{"formula": "Ru3PtAl4 intermetallic", "sg": "No. 47", "xc": "DFT-PBEsol", "elastic Debye temperature [K]": 487.3}
{"formula": "BaCa2Sn", "sg": "Cmcm", "xc": "DFT-PBEsol", "elastic Debye temperature [K]": 183.2}
{"formula": "HfCrNi6 intermetallic", "sg": "No. 25", "xc": "PET-OMat-S (machine-learned potential)", "elastic Debye temperature [K]": 407.9}
{"formula": "barium copper cadmium sulfide (Ba2Cu2Cd2S5)", "sg": "No. 12", "xc": "DFT-HSE06", "elastic Debye temperature [K]": 243.1}
{"formula": "Sr2YScCu4Zn4", "sg": "C2/m", "xc": "DFT-PBEsol", "elastic Debye temperature [K]": 219.7}
{"formula": "AlInB2N4", "sg": "No. 121", "xc": "DFT-r2SCAN", "elastic Debye temperature [K]": 855.0}
{"formula": "BaAl", "sg": "P-1", "xc": "DFT-PBEsol", "elastic Debye temperature [K]": 187.0}
{"formula": "Ca2Pt2Hg", "sg": "Immm", "xc": "DFT-HSE06", "elastic Debye temperature [K]": 204.3}